- P12Rh19Sr5 (P-62m): DFT-r2SCAN resistivity times mean free path along worst axis 71.5 ×10⁻¹⁶ Ω m²
- La6MgRu2 (C2/m): DFT-r2SCAN resistivity times mean free path along worst axis 41.9 ×10⁻¹⁶ Ω m²
- RbMo6Se7 (R-3): DFT-r2SCAN resistivity times mean free path along worst axis 429 ×10⁻¹⁶ Ω m²
- ordered CaAuIn0.5Al1.5 (Cm): DFT-r2SCAN resistivity times mean free path along worst axis 32.7 ×10⁻¹⁶ Ω m²
- AuGa2Pd6 (Fmmm): DFT-r2SCAN resistivity times mean free path along worst axis 12.5 ×10⁻¹⁶ Ω m²
- FeRh3 (Cmmm): DFT-r2SCAN resistivity times mean free path along worst axis 8.90 ×10⁻¹⁶ Ω m²
- ruthenium monoboride (P6_3/mmc): DFT-r2SCAN resistivity times mean free path along worst axis 44.3 ×10⁻¹⁶ Ω m²
- Au6YZr (Pmm2): DFT-r2SCAN resistivity times mean free path along worst axis 23.1 ×10⁻¹⁶ Ω m²
- Pd7AuGa2 (I4/mmm): DFT-r2SCAN resistivity times mean free path along worst axis 18.1 ×10⁻¹⁶ Ω m²
- Au3GaZn4 (P4/mmm): DFT-r2SCAN resistivity times mean free path along worst axis 15.6 ×10⁻¹⁶ Ω m²
- Cu2LaZn9 (I4_1/amd): DFT-r2SCAN resistivity times mean free path along worst axis 31.5 ×10⁻¹⁶ Ω m²
- ScHfAl (P63/mmc): DFT-r2SCAN resistivity times mean free path along worst axis 22.6 ×10⁻¹⁶ Ω m²
- PdPtTa2 (Cmmm): DFT-r2SCAN resistivity times mean free path along worst axis 8.75 ×10⁻¹⁶ Ω m²
- RhZn2 (I4_1/amd): DFT-r2SCAN resistivity times mean free path along worst axis 29.1 ×10⁻¹⁶ Ω m²
- PtRhVW (Pmmm): DFT-r2SCAN resistivity times mean free path along worst axis 9.39 ×10⁻¹⁶ Ω m²
- Pd3AgB (Amm2): DFT-r2SCAN resistivity times mean free path along worst axis 13.2 ×10⁻¹⁶ Ω m²
- ScY3 (P6_3/mmc): DFT-r2SCAN resistivity times mean free path along worst axis 32.6 ×10⁻¹⁶ Ω m², spin polarisation of current 1 %
- AsScY (I4/mmm): DFT-r2SCAN resistivity times mean free path along worst axis 32.4 ×10⁻¹⁶ Ω m², spin polarisation of current 29 %
- GaMg3Sr4 (P4/mmm): DFT-r2SCAN resistivity times mean free path along worst axis 22.9 ×10⁻¹⁶ Ω m²
- Rb3LiCd2F9 (P-3m1): DFT-r2SCAN resistivity times mean free path along worst axis 239 ×10⁻¹⁶ Ω m², spin polarisation of current -100 %
- Ge2In3La3Pt (P-62m): DFT-r2SCAN resistivity times mean free path along worst axis 29.4 ×10⁻¹⁶ Ω m²
- Ir3Se2Te4 (C2/m): DFT-r2SCAN resistivity times mean free path along worst axis 94.0 ×10⁻¹⁶ Ω m²
- Ca2Ga2GeRh5 (P4/mbm): DFT-r2SCAN resistivity times mean free path along worst axis 34.2 ×10⁻¹⁶ Ω m²
- B4Pt6Sr (P-3m1): DFT-r2SCAN resistivity times mean free path along worst axis 18.5 ×10⁻¹⁶ Ω m²
- CaMg3Zn3 (P6_3/m): DFT-r2SCAN resistivity times mean free path along worst axis 17.2 ×10⁻¹⁶ Ω m²
- Mn2Ru (P6_3/mmc): DFT-r2SCAN resistivity times mean free path along worst axis 31.5 ×10⁻¹⁶ Ω m²
- Rh2Ir9Pt (P4/mmm): DFT-r2SCAN resistivity times mean free path along worst axis 4.68 ×10⁻¹⁶ Ω m²
- La3Pt7Ag2 (R-3m): DFT-r2SCAN resistivity times mean free path along worst axis 24.4 ×10⁻¹⁶ Ω m²
- VPt6Au (P4/mmm): DFT-r2SCAN resistivity times mean free path along worst axis 16.8 ×10⁻¹⁶ Ω m²
- Co5Cr (Cm): DFT-r2SCAN resistivity times mean free path along worst axis 12.5 ×10⁻¹⁶ Ω m², spin polarisation of current -4 %
- Pd4RuY5 (P4/mmm): DFT-r2SCAN resistivity times mean free path along worst axis 14.8 ×10⁻¹⁶ Ω m²
- In3Ir2Sc3 (P-62m): DFT-r2SCAN resistivity times mean free path along worst axis 15.2 ×10⁻¹⁶ Ω m²